Simulation summary

thermal ALD of Ir on Ir(111) from Ir(C2H4)2(acac), then O3, doses: 10 Pa for 2 s then 100 Pa for 10 s, with 5 s purges, acac: acetylacetonate | a mean-field microkinetic model on optB88-vdW//rev-vdW-DF2 (worse than guessing on published processes) (remark: this model missed its lab check; the model has no sink for the precursor's carbon, so any that stays limits growth; saturation is unsure, as dense layers rebuild the surface; unlimited, CVD-like growth from an endless supply of gas, with solid C favoured; the outcome rests on a by-product's vapour pressure, which is very unsure) | net Ir deposition per ALD cycle at 400 °C: 2.6 atoms/nm²